Compound & Symmetry & Functional & K0 [GPa] \\
\hline
PrMn2Si2C & P4/mmm & DFT-r2SCAN & 120 \\
Rh2SiSr2 & C2/c, No. 15 & DFT-r2SCAN & 60 \\
In2O(PO4) & P-1 & DFT-r2SCAN & 98 \\
AlAs2LiO7 & C2, No. 5 & r2SCAN+rVV10 & 123 \\